Simulation summary

Task: estimate the HSE06 hybrid DFT result for carbon replacing silicon paired with interstitial hydrogen in zinc-blende SiGe (an ordered alloy, charge 0, spin 1/2, about C3v symmetry, nucleus: Ge with 4 Si at 2.39 to 2.40 Å, 3.65 Å from the atom with the most spin, mean of 3 alike) (remark: the isotropic part lacks core polarization).
Answer: ⁷³Ge Fermi contact hyperfine interaction -18.0 MHz and ⁷³Ge dipolar hyperfine constant T (A∥ = a_iso + 2T) -1.50 MHz

Task: estimate the PBEsol on HSE06 geometries result for a monovacancy paired with a monovacancy in Ge-I (at the measured lattice, charge -2, spin 1, about C2h symmetry, nucleus: Ge with 4 Ge at 2.45 to 2.51 Å, 4.0 Å from the atom with the most spin, mean of 4 alike) (remark: the ground state is unsure; probably depends on the cell's size; the isotropic part lacks core polarization).
Answer: ⁷³Ge Fermi contact hyperfine interaction -4.08 MHz and ⁷³Ge dipolar hyperfine constant T (A∥ = a_iso + 2T) -0.51 MHz

Task: estimate the HSE06 hybrid DFT result for a germanium monovacancy in rutile GeO2 (space group P4_2/mnm) (charge -2, spin 1, about Ci symmetry, nucleus: Ge with 6 O at 1.77 to 1.95 Å, 3.5 Å from the atom with the most spin, mean of 2 alike) (remark: the isotropic part lacks core polarization).
Answer: ⁷³Ge Fermi contact hyperfine interaction 0.62 MHz and ⁷³Ge dipolar hyperfine constant T (A∥ = a_iso + 2T) -0.03 MHz